Calculated properties

## HfZr3Al2C2 (P3m1, no. 156)
r2SCAN-L results
N(E) within ~0.4 eV of EF: 0.359 states/eV per atom